MACE-MPA-0 (machine-learned potential) predicts that InLiS [P4/mmm] has a bulk elastic modulus of 26 GPa.
PBE gives hexagonal CoNiP [P-62m] a crystallographic density D_x of 7.595 g/cm3, an average distance from each atom to its closest neighbor of 2.223 Å, a unit cell dimension a of 5.826 Å, a unit-cell edge length c of 3.316 Å and an average distance from the Co site to its 11 nearest neighbors of 2.520 Å.
PBE predicts that ordered Ga0.125Al0.875N [P3m1] (-2.25% equibiaxial strain in (0001), other strain components zero) has an average distance from each atom to its closest neighbor of 1.877 Å, a min. Al–1NN distance of 1.872 Å and a longest Al bond length in the first coordination shell of 1.893 Å.
r2SCAN+D3(BJ) gives Al2B4N5P [P3m1] a mean atomic volume of 12.1 Å^3/atom.